Formula; Case; Theory; Remark; Result
amorphous HfO2 with 6.7 OH per nm²; "reaction O-[C6H15Si]* + HfCp(NMe2)3 → O-Hf(C5H5)(NMe2)2* + [C6H15Si]NMe2 (HfCp(NMe2)3 = (cyclopentadienyl)tris(dimethylamido)hafnium) at a full inhibitor layer of butyl(dimethylamino)dimethylsilane (bound by SiMe2(nBu)(NMe2) + H* → SiC6H15* + C2H7N; 2.5 per nm²), 1.19 nm² cell"; rev-vdW-DF2//r2SCAN+rVV10; "not checked against measurements; from a constrained structure, not a true saddle; one patch of a glass that a learned potential made"; "transition-state energy (relative to the separated reactants) 3.79 eV; activation barrier (from the adsorbed state) 4.49 eV"
the gas-phase reaction InHBr2 → InBr2 + H; -; r2SCAN-D4//PBE0-D3(BJ); not checked against measurements; bond dissociation enthalpy at 298 K 263.7 kJ/mol
Pca2₁ Hf₀.₅Zr₀.₅O₂ with 6.25% Sc on cation sites, compensated by vacancies on 1.56% of O sites; (111) film, -2% biaxial strain, one Hf₁₅Zr₁₅Sc₂O₆₃ SQS; r2SCAN+rVV10; -; "mean Born effective charge of Sc 3.93 e; mean Born effective charge of Hf 5.21 e; mean Born effective charge of Zr 5.31 e; mean Born effective charge of O -2.63 e"
non-crystalline Si₃N₄ with 4.3 surface NH₂ and 4.3 surface NH per square nanometer; "RuO4 adsorbed on a full inhibitor layer of benzenethiol (bound by PhSH + NH2* → C6H5S* + NH3; 3.4 per nm²), 1.16 nm² of surface per supercell"; transition-state theory on optB88-vdW//r2SCAN+rVV10; "not checked against measurements; one patch of a glass that a learned potential made; the slab has a lower form; with estimated vibrations"; "Arrhenius activation energy of molecular desorption (250 °C) 0.31 eV; log10 of the rate constant of molecular desorption in s⁻¹ (150 °C) 11.6; log10 of the rate constant of molecular desorption in s⁻¹ (250 °C) 12.4; log10 of the rate constant of molecular desorption in s⁻¹ (350 °C) 12.8"
reaction Ru(CH2CHCHCH2)(PhEt)(g) + 4 CH3OH(g) → Ru(s) + 3 CH3CH2CHCH2(g) + 4 HCHO(g); PhEt: ethylbenzene; r2SCAN+rVV10//rev-vdW-DF2; this method missed its lab check, putting depositions too far uphill; "electronic reaction energy 2.39 eV; reaction free energy with each gas at 1 bar (200 °C) 0.20 eV; reaction free energy with each gas at 1 bar (300 °C) -0.17 eV; reaction free energy with each gas at 1 bar (400 °C) -0.55 eV"
parallel bilayer of boron phosphide on WS2 in AbA Ab stacking; stacking order: bottom → top, anions: uppercase, in-plane lattices: strained to match; r2SCAN+rVV10; not checked against measurements; "energy relative to AbA Bc stacking 44.90 meV per unit cell; interlayer spacing between the facing atomic planes 3.714 Å; electrostatic potential step (vacuum above minus below) 56.3 mV"
thermal ALD of Al3Ti on Al-terminated Al3Ti(110) from Ti(CH3)2Cp2, then Al(N(CH3)2)3, then H2; doses: 10 Pa for 2 s then 100 Pa for 10 s then 100 Pa for 10 s, with 5 s purges; a mean-field microkinetic model on RPBE//rev-vdW-DF2 (worse than guessing on published processes); "this model missed its lab check; the model has no sink for the precursor's carbon, so any that stays limits growth; saturation is unsure, as dense layers rebuild the surface; the cycles deposit an excess of the co-reactant's metal, with solid Al4C3 favoured; the co-reactant alone keeps depositing its own metal"; "net Al growth per cycle (400 °C) 1.4 atoms/nm²; net Ti growth per cycle (400 °C) 0.0067 atoms/nm²"
isolated neutral Si–Te atom pair; lowest-energy state found, classical scattering from the repulsive branch, Te incident on Si at rest, as a function of laboratory energy; scalar-relativistic r2SCAN; not checked against measurements; "nuclear stopping cross section (at 554 eV) 683 eV Å²; nuclear stopping cross section (at 1663 eV) 1210 eV Å²; nuclear stopping cross section (at 5543 eV) 2070 eV Å²; nuclear stopping cross section (at 16630 eV) 2940 eV Å²"